Calculated properties

r2SCAN+rVV10 gives the reaction Co(C5H5)* + H2 → CoH(C5H5)* + H* (with that H on an atom that held the fragment) on amorphous SiO2 with 4.1 OH per nm², carrying the product of O-H* + CoCp2 → O-Co(C5H5)* + CpH (1.45 nm² cell) (remark: an unconfirmed saddle; one patch of a glass that a learned potential made; the precursor's own reaction is doubtful; the slab has a lower form) a Bader atomic charge of the O atom taking part in the reaction, at the transition state of -1.45 e and a Bader atomic charge of the Co atom taking part in the reaction, at the transition state of 0.74 e.